Simulation summary

crystal & symmetry & case & functional & remark & result \\
\hline
CsCl-type HgLu & Pm3̄m, No. 221 & geometry optimized at the r²SCAN level & r2SCAN + SOC & - & product ρλ of resistivity and mean free path (constant mean free path) 12.7 ×10⁻¹⁶ Ω m² \\
body-centered cubic Li & - & geometry optimized at the r²SCAN level & DFT-HSE06 & - & product ρλ of resistivity and mean free path (constant mean free path) 9.67 ×10⁻¹⁶ Ω m² \\
cubic InAgLi₂ & F4̄3m, No. 216 & geometry optimized at the r²SCAN level & LAK & - & product ρλ of resistivity and mean free path (constant mean free path) 9.69 ×10⁻¹⁶ Ω m² \\
V2B3 & Cmcm & r2SCAN structure, axes c < a < b & LAK & - & product ρλ of resistivity and mean free path (constant mean free path, along a) 10.3 ×10⁻¹⁶ Ω m²; product ρλ of resistivity and mean free path (constant mean free path, along b) 12.9 ×10⁻¹⁶ Ω m²; product ρλ of resistivity and mean free path (constant mean free path, along c) 8.14 ×10⁻¹⁶ Ω m²; product ρλ of resistivity and mean free path (constant mean free path, from the conductivity's mean over directions) 10.1 ×10⁻¹⁶ Ω m² \\
hexagonal PdNiP & P6̄2m, No. 189 & geometry optimized at the r²SCAN level & DFT-r2SCAN & - & product ρλ of resistivity and mean free path (constant mean free path, along a) 12.7 ×10⁻¹⁶ Ω m²; product ρλ of resistivity and mean free path (constant mean free path, along c) 11.7 ×10⁻¹⁶ Ω m²; product ρλ of resistivity and mean free path (constant mean free path, from the conductivity's mean over directions) 12.4 ×10⁻¹⁶ Ω m² \\
Ni13In9 & C2/m & r2SCAN structure, axes b < c < a & DFT-PBEsol & - & product ρλ of resistivity and mean free path (constant mean free path, from the conductivity's mean over directions) 16.6 ×10⁻¹⁶ Ω m² \\
D022 Ni₃V & - & - & DFT-PBEsol & not checked against measurements & product ρλ of resistivity and mean free path (constant mean free path, along a) 11.8 ×10⁻¹⁶ Ω m²; product ρλ of resistivity and mean free path (constant mean free path, along c) 11.4 ×10⁻¹⁶ Ω m²; product ρλ of resistivity and mean free path (constant mean free path, averaged over directions) 11.7 ×10⁻¹⁶ Ω m² \\
D011 NiAl₃ & - & - & r2SCAN + SOC & not checked against measurements & product ρλ of resistivity and mean free path (constant mean free path, along a) 18.2 ×10⁻¹⁶ Ω m²; product ρλ of resistivity and mean free path (constant mean free path, along b) 12.6 ×10⁻¹⁶ Ω m²; product ρλ of resistivity and mean free path (constant mean free path, along c) 16.1 ×10⁻¹⁶ Ω m²; product ρλ of resistivity and mean free path (constant mean free path, averaged over directions) 15.3 ×10⁻¹⁶ Ω m² \\
orthorhombic La₃B₂N₄ & Immm, No. 71 & r2SCAN-relaxed structure, a < b < c & r2SCAN + SOC & - & product ρλ of resistivity and mean free path (constant mean free path, along a) 32.8 ×10⁻¹⁶ Ω m²; product ρλ of resistivity and mean free path (constant mean free path, along b) 42.7 ×10⁻¹⁶ Ω m²; product ρλ of resistivity and mean free path (constant mean free path, along c) 76.3 ×10⁻¹⁶ Ω m²; product ρλ of resistivity and mean free path (constant mean free path, from the conductivity's mean over directions) 44.8 ×10⁻¹⁶ Ω m² \\
Heusler GaZrNi₂ & - & geometry optimized at the r²SCAN level & DFT-PBEsol & the lattice has imaginary phonons at 295 K in one or more functionals & product ρλ of resistivity and mean free path (constant mean free path) 9.87 ×10⁻¹⁶ Ω m² \\
orthorhombic Al₃Zr₂ & Fdd2, No. 43 & r2SCAN-optimized geometry with lattice parameters c < a < b & DFT-PBEsol & - & product ρλ of resistivity and mean free path (constant mean free path, along a) 22.2 ×10⁻¹⁶ Ω m²; product ρλ of resistivity and mean free path (constant mean free path, along b) 29.3 ×10⁻¹⁶ Ω m²; product ρλ of resistivity and mean free path (constant mean free path, along c) 13.9 ×10⁻¹⁶ Ω m²; product ρλ of resistivity and mean free path (constant mean free path, from the conductivity's mean over directions) 19.9 ×10⁻¹⁶ Ω m² \\
hexagonal Hg₃La & P6₃/mmc, No. 194 & geometry optimized at the r²SCAN level & DFT-PBEsol & - & product ρλ of resistivity and mean free path (constant mean free path, along a) 15.1 ×10⁻¹⁶ Ω m²; product ρλ of resistivity and mean free path (constant mean free path, along c) 15.6 ×10⁻¹⁶ Ω m²; product ρλ of resistivity and mean free path (constant mean free path, from the conductivity's mean over directions) 15.2 ×10⁻¹⁶ Ω m² \\